Task: estimate the RPBE on r²SCAN+rVV10 geometries result for a metal-ferroelectric-metal stack of (111)-oriented Pca2_1 ZrO2 and N-terminated VN(111) at zero bias (6 cation planes thick, rock-salt VN strained to fit the film, abrupt single-domain model, polarization counted from cubic fluorite) (remark: not checked against measurements; the electrode is strained by up to 6.5%; an electrode reconstructed).
Answer: out-of-plane E-field in the film (negative if depolarizing) 2.3 MV/cm